DFT results

Calculations on the (0 0 1) monoclinic Tl₂MgGeSe₄ surface (C2/c, No. 15) with r²SCAN+rVV10 yield a γ_surf of 0.23 J m-2.

With r2SCAN, we obtain for the (1 0 1) tetragonal MoTc₄Si₃ surface (I4/mcm, No. 140) a γ_surf of 2.17 J m-2.

Calculations on the (2 1 0) orthorhombic BeGeN₂ surface (Pna2₁, No. 33) with r2SCAN yield a γ_surf of 2.29 J m-2.

With r²SCAN+rVV10, we obtain for the (1 1 0) monoclinic AgAuSb₂Te₂ surface (Cc, No. 9) a γ_surf of 0.39 J m-2.

Calculations on the (1 0 1) tetragonal Zr₂OsPtSb₂ surface (P-4m2, No. 115) with PBEsol (remark: may be polar) yield a γ_surf of 1.69 J m-2.

Calculations on the (01-12) surface of Mg4Cu15Ag5CdZn15 (R-3m) with r2SCAN yield a γ_surf of 1.24 J m-2.

Calculations on the (10-12) hexagonal PaB₁₂ surface (P6₃/mmc, No. 194) with r2SCAN yield a γ_surf of 2.50 J m-2.

With r2SCAN, we obtain for the (01-12) surface of CaYTa2O3N3 (R3) a γ_surf of 1.55 J m-2.

With r2SCAN, we obtain for the (10-12) hexagonal Re₆IrB₃ surface (P6₃mc, No. 186) a γ_surf of 3.07 J m-2.

Calculations on the (3 3 1) cubic AcHO surface (F-43m, No. 216) with r2SCAN yield a γ_surf of 0.75 J m-2.

With r²SCAN+rVV10, we obtain for the (103) surface of Rb3CuO2F2 (Immm) a γ_surf of 0.39 J m-2.

Calculations on the (1 1 0) tetragonal ordered CdSe₀.₂₅S₀.₇₅ surface (I-42m, No. 121) with r2SCAN yield a γ_surf of 0.44 J m-2.

With r2SCAN, we obtain for the (1 1 0) tetragonal Hf₅Te₄ surface (I4/m, No. 87) a γ_surf of 0.53 J m-2.

With r²SCAN+rVV10, we obtain for the (12-32) rhombohedral Tl₃AsSe₃ surface (R3m, No. 160) a γ_surf of 0.34 J m-2.

Calculations on the (3 1 1) cubic YB₁₂ surface (Fm-3m, No. 225) with r2SCAN yield a γ_surf of 3.02 J m-2.

With r2SCAN, we obtain for the (2 0 -1) monoclinic La₂Nb₁₂W₃O₃₇ surface (C2/m, No. 12) a γ_surf of 0.89 J m-2.

Calculations on the (1 0 0) rock salt PaAs surface with r2SCAN yield a γ_surf of 1.11 J m-2.

With r²SCAN+rVV10, we obtain for the (01-14) trigonal ZnSn₄Te₅ surface (P3m1, No. 156) a γ_surf of 0.36 J m-2.

Calculations on the (1 2 0) tetragonal Sc₂In₈O₁₁ surface (I4/m, No. 87) with r2SCAN yield a γ_surf of 0.78 J m-2.

Calculations on the (0 1 0) monoclinic PbSn₂GeTe₄ surface (Cm, No. 8) with r²SCAN+rVV10 yield a γ_surf of 0.43 J m-2.

Calculations on the (11-22) hexagonal Ta₅Nb₂ surface (P6/mmm, No. 191) with r2SCAN yield a γ_surf of 2.48 J m-2.

With r2SCAN, we obtain for the (0 4 1) orthorhombic Hf₂TaAl surface (Cmcm, No. 63) a γ_surf of 2.20 J m-2.

With r²SCAN+rVV10, we obtain for the (11-20) trigonal SnMoO₂S₂ surface (P3m1, No. 156) a γ_surf of 1.99 J m-2.

Calculations on the (2 1 0) half-Heusler TaCoSn surface (NSP calculation) with r²SCAN+rVV10 yield a γ_surf of 2.89 J m-2.